compound & space group & system & method & remark & result \\
\hline
tetragonal FeCo$_3$Ga$_4$ & P4/mmm & (110) face, terminated by FeCo$_3$Ga$_4$ over FeCo$_3$Ga$_4$ & r2SCAN meta-GGA & - & change in distance of the outermost Fe atoms from the slab midplane on relaxation -0.09 Å; change in distance of the outermost Co atoms from the slab midplane on relaxation 0.01 Å; change in distance of the outermost Ga atoms from the slab midplane on relaxation 0.13 Å \\
trigonal ordered Cd$_{0.5}$Zn$_{0.5}$Se & P3m1 & Cr atom occupying a Zn lattice site, under the most favorable growth conditions for the defect & r²SCAN+rVV10 with HSE06 band edges & - & defect formation energy ΔH$_D$,q (q = +2, E$_F$ = E$_V$) 0.39 eV; defect formation energy ΔH$_D$,q (q = +1, E$_F$ = E$_V$) 0.19 eV; defect formation energy ΔH$_D$,q (q = 0, E$_F$ = E$_V$) 0.72 eV; defect formation energy ΔH$_D$,q (q = -1, E$_F$ = E$_V$) 2.48 eV \\
α-CaZn$_2$(PO$_4$)$_2$ & - & (010) face, terminated by O over Zn, from the bulk band edges & r2SCAN meta-GGA & - & EA 2.88 eV \\
monoclinic Ca$_2$ZnAsN & P2$_1$/m & (100) face, terminated by CaN over Ca, from the bulk band edges & r2SCAN meta-GGA & - & valence band maximum below the vacuum level 2.38 eV \\
cubic Tb$_4$Sb$_3$ & I-43d & dilute Si dopant & r²SCAN+rVV10 & it replaces Sb & dissolution energy at saturation 0.15 eV; solute relaxation volume -7.5 Å³ per solute atom \\
hexagonal MnPd$_5$ & P-62m & (10-11) face, terminated by a half layer of Mn over Pd & r2SCAN meta-GGA & - & specific surface energy 1.81 J m⁻² \\
double perovskite Ca$_3$WO$_6$ & - & La atom occupying a Ca lattice site, site 4e, (x, y, z) = (0.23, 0.06, 0.74), μ limit with the lowest defect E$_{form}$ & r²SCAN with HSE06 band edges & further charges may be stable & formation energy with the Fermi level at midgap -1.31 eV \\
monoclinic CoNiAs$_4$ & P2/m & (100) face, terminated by a half layer of Ni over As & r2SCAN meta-GGA & - & specific surface energy 1.26 J m⁻² \\
ZrMoSi & Pnma & (001) surface, ending in Zr over Si & r2SCAN meta-GGA & - & change in distance of the outermost Zr atoms from the slab midplane on relaxation -0.13 Å \\
L12 Fe3Al & Pm-3m & (110) surface, ending in half a plane of Fe over FeAl & r2SCAN meta-GGA & - & specific surface energy 2.44 J m⁻² \\
orthorhombic RuOCl$_2$ & Immm & - & HSE06 hybrid DFT & - & theoretical monolayer bandgap E$_g$ 2.12 eV \\
monoclinic Mg$_2$ZnTe$_3$ & Cc & Te-on-Zn antisite & r²SCAN+rVV10 with HSE06 band edges & - & (2+/1+) charge transition level above the VBM 0.30 eV; (2+/1+) charge transition level below the CBM 2.62 eV; (1+/0) charge transition level above the VBM 0.80 eV; (1+/0) charge transition level below the CBM 2.13 eV; (0/1-) charge transition level above the VBM 1.73 eV; (0/1-) charge transition level below the CBM 1.19 eV \\
monoclinic Fe$_2$Al$_3$Si$_3$ & P2$_1$/c & dilute Ca dopant & r2SCAN meta-GGA & it replaces Al; with a chemical potential of -0.04 eV for the replaced atom & dissolution energy from the elemental solute 0.94 eV \\
trigonal Mo$_2$C & P-31m & dilute Ti atom occupying a Mo lattice site & r2SCAN meta-GGA & - & dissolution energy at saturation 0.32 eV; solute relaxation volume 0.0 Å³ per solute atom \\
Zr$_5$ZnSn$_{2.167}$Sb$_{0.833}$ & P6$_3$/mcm & random solid solution & r2SCAN meta-GGA & - & heat of formation -0.70 eV/atom \\
Cu$_{0.333}$Ag$_{2.667}$PSe$_4$ & Pmn2$_1$ & random solid solution & r2SCAN meta-GGA & - & heat of formation -0.16 eV/atom \\